Computed values

a shorted capacitor of wurtzite Al0.67Sc0.33N (0001) between Al(111) electrodes (8 cation planes thick, ordered alloy with zigzag chains of the rarer cation, fcc Al strained to fit the film, abrupt single-domain model, with 1/3 F added for each outermost cation at its top interface, polarized toward the top interface, at the interface that the polarization points toward) was studied in r2SCAN+rVV10 (remark: not checked against measurements; an electrode reconstructed), where its greatest height of the film's N beyond its outermost cations equals -0.49 Å.